{"compound": "monoclinic HfO₂(1̄11), initially bare, with O replaced by S at 0.8 per nm²", "system": "recoil ejection of Hf from the surface, outward normal recoil of Hf (5 Hf-O, 1 Hf-S surface bonds, depth 1.13 Å below the top atom), cell area 1.31 nm², 0 K", "method": "r²SCAN", "remark": "not checked against measurements", "vertical dissociation energy for removing a neutral hafnium atom at fixed geometry [eV]": 23.47}
{"compound": "OH-terminated a-SiO₂, reconstructed, with 0.7 Cl/nm² substituted for OH", "system": "recoil ejection of Cl from the surface, Cl recoil perpendicular to and away from the surface, site 0.81 Å below the outermost atom, 1 Cl–Si surface bond, cell area 1.45 nm², 0 K", "method": "r²SCAN", "remark": "not checked against measurements; a learned potential made the glass", "vertical dissociation energy for removing a neutral chlorine atom at fixed geometry [eV]": 5.03}